Simulation summary

At the r2SCAN+rVV10 level, Ti8Fe6IrPt in I4/mmm shows a density of states within about 0.4 eV of the Fermi level of 0.697 states/eV per atom.

At the mBEEF level, WTa3Te8 in P-6m2 shows a density of states within about 0.4 eV of the Fermi level of 0.558 states/eV per atom.

According to vdW-DF2, AgAu9In2 in I4/mmm (ordered, space group I4/mmm, 56% unlike pairs) has a density of states within about 0.4 eV of the Fermi level of 0.329 states/eV per atom.

At the DFT (r2SCAN) level, CoNi3Si8 in Cmmm (ε_biax = +0.75% in the (010) plane) shows a density of states within about 0.4 eV of the Fermi level of 0.169 states/eV per atom, an energy relative to the unstrained cell of 0.976 meV/atom and a mean in-plane stress, positive in tension of 1.580 GPa.

According to DFT (PBEsol), CaCu6LaY in P6/mmm has a density of states within about 0.4 eV of the Fermi level of 0.607 states/eV per atom.

According to DFT (r2SCAN), TaNb5C6 in Amm2 (on the lattice of TaNb5N6) has a density of states within about 0.4 eV of the Fermi level of 0.676 states/eV per atom.

According to M11-L, Co4Si4TaV3 in Pm has a density of states within about 0.4 eV of the Fermi level of 0.466 states/eV per atom.

According to DFT (r2SCAN), Li7Mn5O12 in P2/m (ε_biax = -2% in the (100) plane) (remark: doubtful: the run may have ended in a false, metastable or unconverged electronic or spin state) has a density of states within about 0.4 eV of the Fermi level of 0.332 states/eV per atom, a spin polarisation near the Fermi level of 37.58 % and a largest spin moment on one atom of 3.527 μB.

At the DFT (PBEsol) level, Ba3Fe2Se9Sr in P3m1 (pressurized to 1.5 GPa) (remark: not the ground state) shows a density of states within about 0.4 eV of the Fermi level of 0.699 states/eV per atom and a largest spin moment on one atom of 2.667 μB.

At the BEEF-vdW level, Co8TaTiW2 in P3m1 shows a density of states within about 0.4 eV of the Fermi level of 1.585 states/eV per atom.

According to r2SCAN+D3(BJ), W4Te7S in Pm (+0.75% biaxial strain in the (001) plane) has a density of states within about 0.4 eV of the Fermi level of 0.239 states/eV per atom, an energy relative to the unstrained cell of 1.604 meV/atom and a mean in-plane stress, positive in tension of 1.299 GPa.

According to rev-vdW-DF2, AsO2 in Pmna (pressurized to 6 GPa) has a density of states within about 0.4 eV of the Fermi level of 0.033 states/eV per atom.